| Formula | Symmetry | System | Theory | Remark | Formation energy [eV] |
|---|---|---|---|---|---|
| MgWPd6 | P4/mmm | neutral Mg on the W site, 32-atom supercell, referenced to the pure elements | DFT (r2SCAN) | - | -2.17 |
| Ba2Pt4Ga3Sn | P-4m2 | neutral He interstitial, 30-atom supercell, referenced to the pure elements | OFR2 | doubtful: it includes the strain energy of another functional's geometry | 1.34 |
| MoVS4 | - | neutral S vacancy (next to 2 Mo and 1 V) in a sheet, 36-atom cell, from the pure elements | r²SCAN+SOC | - | 2.38 |
| Mg5Rh6Sn | C2/m | neutral C interstitial, 36-atom supercell, referenced to the pure elements | rev-vdW-DF2 | doubtful: it includes the strain energy of another functional's geometry | 2.18 |
| TiRu4NiAl2 | R-3m | neutral vacant Ru site (14-fold site), 32-atom supercell, referenced to the pure elements | hybrid DFT (HSE06) | doubtful: it includes the strain energy of another functional's geometry | 2.43 |
| La5Pb3S | P63/mcm | neutral vacant S site, 36-atom supercell, referenced to the pure elements | hybrid DFT (HSE06) | doubtful: it includes the strain energy of another functional's geometry | 4.73 |
| BaIr2B2 | I4/mmm | neutral vacant Ba site, 25-atom supercell, referenced to the pure elements | DFT (PBEsol) | - | 3.04 |
| Zn13Al2 | R-3m | neutral vacant Zn site (9-fold site), supercell size: 30 atoms, chemical potential limit: Zn-rich | DFT (PBEsol) | doubtful: the cells may differ in a second way, such as a distortion that only some of them made, so their differences needn't come from the stated change | 0.52 |
| HfFeCo4 | F-43m | neutral H interstitial, 24-atom supercell, referenced to the pure elements | DFT (LDA) | doubtful: it includes the strain energy of another functional's geometry | -0.38 |
| HfTiAsP | P63mc | neutral interstitial Ti, 32-atom supercell, referenced to the pure elements | r²SCAN+rVV10 | doubtful: it includes the strain energy of another functional's geometry | 1.94 |
| Sc3Si5 | P1 | neutral vacant Sc site (8-fold site), supercell size: 32 atoms, chemical potential limit: Si-rich | SCAN+rVV10 | doubtful: it includes the strain energy of another functional's geometry | 2.09 |
| Pt5AlSi | P4/mmm | neutral Pt on the Al site, 28-atom supercell, referenced to the pure elements | DFT (r2SCAN) | - | 3.38 |
| Zr4IrPt | P4/mcc | neutral Ir vacancy, 24-atom cell, from the pure elements | MACE-MPA-0 (machine-learned potential) | - | 3.17 |
| Ti2SnPtS8 | P3m1 | neutral vacant Ti site (site 2 of 2), 36-atom supercell, referenced to the pure elements | DFT (LDA) | doubtful: it includes the strain energy of another functional's geometry | 5.47 |
| Sc4RuIr3 | I4/mmm | neutral Ru-on-Ir antisite (site 2 of 2), 32-atom cell, from the pure elements | SG4 | doubtful: it includes the strain energy of another functional's geometry | 0.96 |
| Ba3PbSn2O9 | P-3m1 | neutral vacant Ba site (site 2 of 2), 30-atom supercell, referenced to the pure elements | DFT (r2SCAN) | - | 10.26 |
| Sn2GeSi9 | P1 | neutral Sn interstitial, 24-atom cell, from the pure elements | DFT (PBEsol) | doubtful | 2.78 |
| Mg2Au4AgZn | P4/mmm | neutral Au on the Ag site, 32-atom supercell, referenced to the pure elements | DFT (r2SCAN) | - | -0.10 |
| Ca4MgGa3 | P4/mmm | neutral vacant Ga site (site 3 of 3), 32-atom supercell, referenced to the pure elements | DFT (LDA) | doubtful: it includes the strain energy of another functional's geometry | 1.18 |
| half-Heusler NbIrGe | F-43m | neutral Li interstitial, 24-atom cell, from the pure elements | DFT (PBEsol) | - | 0.09 |
| Ca4HfNb3N8 | R-3m | neutral vacant Ca site (site 1 of 2), 32-atom supercell, referenced to the pure elements | DFT (r2SCAN) | - | 2.74 |
| TaIrCo4 | F-43m | neutral vacant Ta site, 24-atom supercell, referenced to the pure elements | hybrid DFT (HSE06) | doubtful: it includes the strain energy of another functional's geometry | 1.99 |
| GaAl4Sb5 | I-4 | neutral Sb vacancy (next to 3 Al and 1 Ga), 30-atom cell, from the pure elements | DFT (r2SCAN) | doubtful: it includes the strain energy of another functional's geometry | 3.86 |
| Cd5HgTe6 | P1 | neutral vacant Te site (site 2 of 6), 24-atom supercell, referenced to the pure elements | DFT (PBEsol) | - | 1.89 |
| Fr2AsCl5 | I4mm | neutral Cl vacancy (site 2 of 2), 32-atom cell, from the pure elements | hybrid DFT (HSE06) | doubtful: it includes the strain energy of another functional's geometry | 2.37 |
| Na2PbCdCl6 | R3 | neutral Pb on the Na site (site 2 of 2), 30-atom supercell, referenced to the pure elements | PET-OMat-S (machine-learned potential) | - | 2.65 |
| Y4PtAl3 | Pmm2 | neutral Al on the Pt site, 32-atom supercell, referenced to the pure elements | DFT (PBEsol) | - | 1.72 |
| ordered BaGa1.5Al0.5 | Fmmm | neutral interstitial Ba, 24-atom supercell, referenced to the pure elements | PET-OMat-S (machine-learned potential) | - | 1.85 |
| Mn6N | C2/m | neutral interstitial N, supercell size: 28 atoms, chemical potential limit: Mn-rich | hybrid DFT (HSE06) | doubtful: it includes the strain energy of another functional's geometry | -13.15 |
| DyCo2Si2 | I4/mmm | neutral Si on the Co site, 25-atom supercell, referenced to the pure elements | PET-OMat-S (machine-learned potential) | - | 1.32 |
| Sr2Pd4Ge3Si | P-4m2 | neutral vacant Sr site, 30-atom supercell, referenced to the pure elements | PET-OMAD-S (machine-learned potential) | - | 3.43 |
| Pd6Ag2B | Fm-3m | neutral vacant Ag site, 36-atom supercell, referenced to the pure elements | DFT (PBEsol) | doubtful | 1.76 |